Simulation summary

- ordered ZnIn₀.₅Ga₄.₅ [P6/mmm]: DFT (r2SCAN) mean interband ε2 from 800 to 2500 nm 103
- LaMnAgGe₂ [I4̄m2]: DFT (r2SCAN) net magnetic moment 0.82 μB/atom
- Ba₂TiMoO₆ [I4/mmm]: r2SCAN+U electron density of states mass 1.6 m_e, effective density of conduction states at 300 K 5e+19 per cm³, distance to the next conduction band of its spin 0.65 eV, hole mass 4.0 m_e, hole density of states mass 10 m_e, effective density of valence states at 300 K 8.1e+20 per cm³
- Pa2CmO6 [P-3m1]: DFT (r2SCAN) states at the Fermi level 0.32 per eV per atom